DFT results

compound, space group, system, theory, remark, result
SnBa4H10, I4/m, -, HSE06, -, theoretical smallest direct gap 2.149 eV; hole mass (harmonic mean over directions) 0.578 m_e
ordered Cd0.5Hg0.5S, R3m, +1.5% biaxial strain in the (10-10) plane, SevenNet-l3i5 (machine-learned potential), -, "energy relative to the unstrained cell 2.543 meV/atom; mean in-plane stress, positive in tension 1.017 GPa"
Pt3CoY2Si4, P-4m2, -, PBEsol, -, density of states within about 0.2 eV of the Fermi level 0.485 states/eV per atom; spin polarisation near the Fermi level 11.90 %; shear modulus (Hill average) 59.54 GPa; Young's modulus (Hill average) 159.5 GPa; elastic constant C11 236.6 GPa; elastic constant C12 98.87 GPa
MnBiCu2Se4, I-42m, on the lattice of Cu2InMnSe4, PBEsol+DMFT, -, largest lasting moment of a d shell in the paramagnet 4.028 μB; largest instantaneous moment of a d shell 4.127 μB
CoRh5, P-3m1, -, HSE06, -, net magnetic moment 0.57 μB/atom
delta′-dititanium nitride, I41/amd, "+2.4% uniaxial strain along [001], other dimensions held", PBEsol, -, theoretical band gap 0.00 eV
In2AgMnTe4, I-42m, -, PET-OMat-S (machine-learned potential), -, shear modulus (Hill average) 8.99 GPa; Young's modulus (Hill average) 24.64 GPa; elastic constant C11 41.03 GPa; elastic constant C12 26.49 GPa; elastic constant C13 27.80 GPa; elastic constant C33 38.38 GPa
Sn2Co4CuMn, P4/mmm, -, HSE06, doubtful: the cell isn't fully relaxed, net magnetic moment 1.35 μB/atom